Simulation summary

Within LC-ωPBE-D3(BJ)/SMD//B3LYP-D4, Cd–S bond cleavage in Cd(OH)(H₂O)₂-SH (a cluster model of CdS) by HCl in aqueous solution (1 M pre-complexed etchant, +3 explicit H2O, new metal-ligand bond forms first) (remark: this method missed its lab check; includes the metal's uptake of water; the metal may hold too few waters) is found to have a Gibbs free energy of the reactant complex relative to the separated reactants at 25 °C of -68.0 kJ/mol, a Gibbs free energy change at 25 °C from the separated reactants to transition state 1 (Cd-Cl bond-forming step) of -62.3 kJ/mol, a ΔG of the intermediate vs. separated reactants (bond intact, new ligand other than H2O on the metal, 25 °C) of -85.4 kJ/mol, a Gibbs free energy of TS2 (Cd–S bond cleavage) relative to the separated reactants at 25 °C of -24.8 kJ/mol and a relative free energy of the product complex (PC) at 25 °C, with the sum of the isolated reactants set to zero of -29.9 kJ/mol.
Within r2SCAN-D4/SMD//B3LYP-D4, the aqueous cleavage of the Ge-Si bond of Ge(SiH3)(OH)2-SiH3 (a cluster model of SiGe) by HF (1 further explicit water, etchant at 1 mol/L, direct path with no adduct) (remark: this method missed its lab check) is found to have a Gibbs free energy of the reactant complex relative to the separated reactants at 25 °C of 11.0 kJ/mol, a free-energy barrier from the separated reactants for Ge–F bond formation and Ge–Si bond cleavage with hydrogen transfer at 25 °C of 168.5 kJ/mol and a relative free energy of the product complex (PC) at 25 °C, with the sum of the isolated reactants set to zero of -23.7 kJ/mol.
Within PBE0-D3(BJ)/SMD//B3LYP-D4, the aqueous cleavage of the Si-N bond of Si(NH2)(OH)2-N(SiH3)2 (a cluster model of silicon nitride) by HF2⁻ with NH4⁺ (3 further explicit waters, etchant at 1 mol/L, its parts already together, associative path) (remark: this method missed its lab check) is found to have a Gibbs free energy of the reactant complex relative to the separated reactants at 25 °C of -4.9 kJ/mol, a Gibbs free energy change at 25 °C from the separated reactants to transition state 1 (Si-F bond-forming step) of 24.9 kJ/mol, a relative free energy ΔG of the adduct IM1 at 25 °C (separated reactants taken as zero) of -18.2 kJ/mol, a ΔG_TS2 relative to the free reactants (Si-F bond forming, T = 25 °C) of 22.9 kJ/mol, a free energy of intermediate 2 (an adduct) with respect to the isolated reactants at 25 °C of -13.1 kJ/mol and a free energy of the H-transfer transition state TS3 relative to the isolated reactants at 25 °C of 5.2 kJ/mol.
Within LC-ωPBE-D3(BJ)/SMD//B3LYP-D4, aqueous OH⁻ scission of the corner Si-C bond of Si(OH)-CH₂ in the Si₄(CH₂)₆ cage cluster (other corners H-terminated), modelling SiC (3 added explicit waters, c(etchant) = 1 mol/L, along the associative path) (remark: this method missed its lab check) is found to have a Gibbs free energy of the reactant complex relative to the separated reactants at 25 °C of 5.1 kJ/mol, a Gibbs free energy change at 25 °C from the separated reactants to transition state 1 (Si-O bond-forming step) of 98.2 kJ/mol, a Gibbs free energy of the intermediate (adduct) relative to the separated reactants at 25 °C of 90.5 kJ/mol, a ΔG of TS2 vs. separated reactants (Si–C cleavage + H transfer, 25 °C) of 144.1 kJ/mol and a relative free energy of the product complex (PC) at 25 °C, with the sum of the isolated reactants set to zero of -61.5 kJ/mol.